compound  symmetry  functional  result
Y3AsS6  Cmc21  r2SCAN meta-GGA  m*h,∥c 0.56 mₑ; hole effective mass along [100] 2.0 mₑ; hole eff. mass (b direction) 4.1 mₑ
CaPd2Sn  Pmmn  r2SCAN meta-GGA  average atomic basin volume of calcium from Bader analysis 14.0 Å^3; average atomic basin volume of palladium from Bader analysis 23.3 Å^3; average atomic basin volume of tin from Bader analysis 24.5 Å^3
Ac2SeF4  R-3m  r2SCAN meta-GGA  electron DOS mass mde 0.58 mₑ; effective density of states in the conduction band at room temperature 1.1e+19 cm⁻³; energy difference between the first and second conduction bands 1.01 eV; mh* 1.7 mₑ; valence band DOS mass 4.7 mₑ; effective density of states for holes at room temperature 2.6e+20 cm⁻³
Fe6RhIr  P4/mmm  r2SCAN meta-GGA  mean imaginary dielectric constant ε₂ due to interband transitions at wavelengths of 800 to 2500 nm 41